DFT-PBEsol gives Ge2TeS3 (C2, no. 5) an average bond length from S to its 2 closest atoms of 2.250 Å and an average bond length from Te to its 2 closest atoms of 2.567 Å. DFT (r2SCAN) predicts that Ba2Ga2Al2Se7S (Cm, no. 8) has an average bond length from S to its 2 closest atoms of 2.286 Å and an average bond length from Se to its 2 closest atoms of 2.411 Å.